hexagonal Ti4C2AsP (P-6m2, No. 187) was studied in DFT-r2SCAN, where its DOS within ~0.4 eV of E_F equals 0.516 states/eV per atom.
Within DFT (LDA), a (10-11) film of Ti3In2 (about 8 Å thick ({411} on the underlying cubic axes), with Tl for the outermost In) is found to have a total magnetic moment per atom of 0.2 μ_B/atom.
Within DFT-PBEsol, S replacing O (S_O) (5-fold site) in monoclinic Sr2CrNbO6 (C2/m, No. 12) (1 of 18 replaced) (remark: not the ground state) is found to have an energy of substitution of 4.1 eV.
the (100) tetragonal YNbSi surface (I4/mmm, No. 139) (7.9-Å-thick slab) was studied in BEEF-vdW (remark: doubtful: it includes the strain energy of another functional's geometry), where its surface energy equals 1.9 J/m2.
Within vdW-DF2, the (100) tetragonal TiVAs surface (P4/nmm, No. 129) (8.9-Å-thick slab) (remark: doubtful: it includes the strain energy of another functional's geometry) is found to have a surface energy of 1.6 J/m2.
Within HISS, the (100) tetragonal Y5SnSe4 surface (I4/m, No. 87) (18.3-Å-thick slab) is found to have a computed E_g of 0.0 eV.
Within SevenNet-l3i5+D3(BJ) (machine-learned potential), Cu2SnCl6 (R3) is found to have a volume per atom of 23 A^3/atom.
Within DFT (LDA), the (110) tetragonal Sc2SbTe surface (P4/mmm, No. 123) (8.7-Å-thick slab) (remark: doubtful) is found to have a DOS within ~0.2 eV of E_F of 0.484 states/eV per atom.
Within DFT-PBEsol, the (010) orthorhombic LaY2RhPd2Sn3 surface (Amm2, No. 38) (6.5-Å-thick slab) is found to have a surface energy of 1.4 J/m2.
monoclinic ScBiS3 (P21/m, No. 11) was studied in r²SCAN+SOC (remark: doubtful: it includes the strain energy of another functional's geometry), where its heat of formation equals -1.2 eV atom⁻¹.
A film with its surfaces parallel to the (101) planes of Zr2Ge (approximately 10 Å thick, with Si on the outermost Ge sites) was studied in DFT-PBEsol, where its E_vac − E_F equals 3.4 eV.
Within DFT-r2SCAN, PtNi2Ga (I-4m2) is found to have a DOS within ~0.4 eV of E_F of 1.144 states/eV per atom.
Within WC, the (110) tetragonal Al2CS surface (I-42d, No. 122) (8.9-Å-thick slab) is found to have an electron affinity (EA) of 4.1 eV.
S replacing O (S_O) (site 2 of 3) in huntite CaMg3C4O12 (1 of 24 replaced) was studied in DFT-HSE06, where its computed largest spacing between adjacent energy levels near the Fermi level equals 4.941 eV and its computed energy gap between occupied and unoccupied states equals 4.941 eV.
A neutral Pt antisite on the Hf site (Pt_Hf) in orthorhombic HfPtPd2 (Cmcm, No. 63) (32-atom host supercell, chemical potentials taken from the elemental phases) was studied in DFT-PBEsol, where its defect formation enthalpy ΔH_f equals 3.7 eV.
hexagonal magnesium diboride was studied in LAK, where its DOS within ~0.4 eV of E_F equals 0.214 states/eV per atom.